Simulation summary

[DFT (r2SCAN)] amorphous Ga2O3, O atom (bonded to 3 Ga; 3.69 Å from the defect) at an O vacancy holding one H (charge +1; as H on metal; the missing O was bonded to 3 Ga; nearest metals Ga at 1.8 Å, Ga at 2.1 Å, Ga at 2.4 Å, Ga at 3.2 Å and Ga at 3.5 Å) (remark: not checked against measurements; a learned potential made the glass; without the cell's charged background, about 0.2 eV higher per unit of positive charge; with the core hole its sign may differ): initial-state contribution to the O 1s binding energy shift from the average over O atoms in the defect-free film = 0.34 eV, ΔE_B(O 1s, initial state) with respect to the same site in the defect-free cell = 0.08 eV